First-principles data

Bi3ScS6 [R-3], neutral Bi vacancy, Bi-rich / r²SCAN+rVV10 / E_form: 3.34 eV
SnCdAg2S4 [I-42m, No. 121], vanadium-for-Sn substitution / r²SCAN+rVV10 with HSE06 band edges / (+/0) donor level above the valence band: 0.58 eV / (+/0) donor level below the conduction band: 0.73 eV / (0/-) acceptor level above the valence band: 1.30 eV / (0/-) acceptor level below the conduction band: 0.01 eV
SnHfS3 [Pnma, No. 62], S-on-Sn antisite defect / HSE06 (remark: further charges may be stable) / (2+/0) transition level above the valence band: 0.31 eV / (2+/0) transition level below the conduction band: 1.36 eV
As2Se3 [P-1, No. 2], Br-for-Se substitution, on the 2i (0.32, 0.78, 0.89) site / r²SCAN+rVV10 with HSE06 band edges / 300 K emission peak width (FWHM) for capture of a CBM electron by the +1 charge state: 0.40 eV